First-principles data

## a single Ir adatom on Ir(111) under 1.5% of biaxial compression
GGA-PBEsol results
remark: not checked against measurements
lowest hopping diffusion barrier: 0.333 eV

## individual zinc atom adsorbed on Si(111) whose outermost atoms are each terminated by one hydrogen atom
r2SCAN+rVV10 results
remark: this method missed its lab check on barriers
lowest hopping diffusion barrier: 0.013 eV

## a single Mo adatom on Cu(111) with Ni in a quarter of its top layer
GGA-PBEsol results
remark: not checked against measurements; the added element's arrangement is assumed
lowest hopping diffusion barrier: 0.538 eV

## single W adatom on W(110) with 25% of the surface-layer atoms replaced by Sn
GGA-PBEsol results
remark: not checked against measurements; the added element's arrangement is assumed
lowest hopping diffusion barrier: 2.288 eV
Ea (exchange mechanism, adatom with surface atom): 2.096 eV

## single Ru adatom atop a coherently strained Co monolayer on Ru(0001)
GGA-PBEsol results
remark: not checked against measurements; the adatom is metastable, as it's lower once it enters or rearranges the surface; a lower route may have been missed; it's partly embedded in the top layer; functionals disagree on its spin; the added element's arrangement is assumed
lowest hopping diffusion barrier: 0.525 eV

## single Rh adatom on a pseudomorphic Co bilayer on Rh(111)
r2SCAN+rVV10 results
remark: not checked against measurements; it's partly embedded in the top layer; the added element's arrangement is assumed
lowest hopping diffusion barrier: 0.450 eV
Ea (exchange mechanism, adatom with surface atom): 0.515 eV

## single Co adatom on Co(0001) with 25% of the surface-layer atoms replaced by Ag
r2SCAN+rVV10 results
remark: not checked against measurements; the added element's arrangement is assumed
lowest hopping diffusion barrier: 0.720 eV
Ea (exchange mechanism, adatom with surface atom): 1.321 eV

## single ruthenium adatom on Ta(110) whose surface layer is a quarter Ni
GGA-PBEsol results
remark: not checked against measurements; the added element's arrangement is assumed
lowest hopping diffusion barrier: 1.160 eV
Ea (exchange mechanism, adatom with surface atom): 0.168 eV